{"formula": "FeIr2", "sg": "No. 63", "xc": "DFT-r2SCAN", "average on-site force constant of Fe [N/m]": 140, "average on-site force constant of Ir [N/m]": 216}
{"formula": "double perovskite Sr2InSbO6", "xc": "DFT-r2SCAN", "average on-site force constant of Sr [N/m]": 113, "average on-site force constant of In [N/m]": 279, "average on-site force constant of Sb [N/m]": 585, "average on-site force constant of O [N/m]": 185}
{"formula": "CdSiN2", "sg": "I-42d", "xc": "DFT-r2SCAN", "average on-site force constant of Cd [N/m]": 140, "average on-site force constant of Si [N/m]": 527, "average on-site force constant of N [N/m]": 349}
{"formula": "rubidium metatitanate", "sg": "No. 64", "xc": "DFT-r2SCAN", "average on-site force constant of Rb [N/m]": 39, "average on-site force constant of Ti [N/m]": 586, "average on-site force constant of O [N/m]": 189}
{"formula": "Si3C", "sg": "P-4m2", "xc": "DFT-r2SCAN", "average on-site force constant of Si [N/m]": 270, "average on-site force constant of C [N/m]": 233}
{"formula": "strontium peroxide", "sg": "No. 15", "xc": "DFT-r2SCAN", "average on-site force constant of Sr [N/m]": 131, "average on-site force constant of O [N/m]": 177}
{"formula": "cadmium diarsenide", "sg": "No. 33", "xc": "r²SCAN+rVV10", "average on-site force constant of Cd [N/m]": 88, "average on-site force constant of As [N/m]": 159}
{"formula": "dicobalt silicide", "sg": "No. 62", "xc": "DFT-r2SCAN", "average on-site force constant of Co [N/m]": 198, "average on-site force constant of Si [N/m]": 188}
{"formula": "GdZnAsO", "sg": "No. 129", "xc": "DFT-r2SCAN", "average on-site force constant of Gd [N/m]": 178, "average on-site force constant of Zn [N/m]": 81, "average on-site force constant of As [N/m]": 115, "average on-site force constant of O [N/m]": 164}
{"formula": "LaPtSi2", "sg": "No. 63", "xc": "DFT-r2SCAN", "average on-site force constant of La [N/m]": 117, "average on-site force constant of Pt [N/m]": 193, "average on-site force constant of Si [N/m]": 131}
{"formula": "Li6CuB4O10", "sg": "No. 2", "xc": "DFT-r2SCAN", "average on-site force constant of Li [N/m]": 78, "average on-site force constant of Cu [N/m]": 235, "average on-site force constant of B [N/m]": 643, "average on-site force constant of O [N/m]": 361}
{"formula": "Zr5Ge3", "sg": "No. 193", "xc": "DFT-r2SCAN", "average on-site force constant of Zr [N/m]": 166, "average on-site force constant of Ge [N/m]": 149}
{"formula": "Np2Se5", "sg": "No. 137", "xc": "DFT-r2SCAN", "average on-site force constant of Np [N/m]": 94, "average on-site force constant of Se [N/m]": 83}
{"formula": "gadolinium oxytelluride", "sg": "No. 139", "xc": "DFT-r2SCAN", "average on-site force constant of Gd [N/m]": 192, "average on-site force constant of O [N/m]": 169, "average on-site force constant of Te [N/m]": 59}
{"formula": "CaMg5P4", "sg": "No. 164", "xc": "DFT-r2SCAN", "average on-site force constant of Ca [N/m]": 74, "average on-site force constant of Mg [N/m]": 93, "average on-site force constant of P [N/m]": 122}
{"formula": "SnGeO3", "sg": "No. 148", "xc": "r²SCAN+rVV10", "average on-site force constant of Sn [N/m]": 176, "average on-site force constant of Ge [N/m]": 453, "average on-site force constant of O [N/m]": 248}
{"formula": "matlockite-type BaClF", "sg": "P4/nmm", "xc": "DFT-r2SCAN", "average on-site force constant of Ba [N/m]": 96, "average on-site force constant of Cl [N/m]": 42, "average on-site force constant of F [N/m]": 61}
{"formula": "AgAlTeSe", "sg": "No. 9", "xc": "r²SCAN+rVV10", "average on-site force constant of Ag [N/m]": 50, "average on-site force constant of Al [N/m]": 152, "average on-site force constant of Te [N/m]": 126, "average on-site force constant of Se [N/m]": 132}
{"formula": "CuCrS2", "sg": "R3m", "xc": "DFT-r2SCAN", "average on-site force constant of Cu [N/m]": 68, "average on-site force constant of Cr [N/m]": 178, "average on-site force constant of S [N/m]": 153}
{"formula": "YTiO3F", "sg": "No. 12", "xc": "DFT-r2SCAN", "average on-site force constant of Y [N/m]": 245, "average on-site force constant of Ti [N/m]": 383, "average on-site force constant of O [N/m]": 221, "average on-site force constant of F [N/m]": 84}
{"formula": "TaNiGa", "sg": "F-43m", "xc": "DFT-r2SCAN", "average on-site force constant of Ta [N/m]": 245, "average on-site force constant of Ni [N/m]": 225, "average on-site force constant of Ga [N/m]": 166}
{"formula": "Rb2WCl6", "sg": "No. 12", "xc": "r²SCAN+U+rVV10", "average on-site force constant of Rb [N/m]": 22, "average on-site force constant of W [N/m]": 312, "average on-site force constant of Cl [N/m]": 78}
{"formula": "lithium europium tetraphosphate", "sg": "No. 15", "xc": "DFT-r2SCAN", "average on-site force constant of Li [N/m]": 73, "average on-site force constant of Eu [N/m]": 188, "average on-site force constant of P [N/m]": 1027, "average on-site force constant of O [N/m]": 388}
{"formula": "MnP-type nickel monosilicide", "xc": "DFT-r2SCAN", "average on-site force constant of Ni [N/m]": 178, "average on-site force constant of Si [N/m]": 173}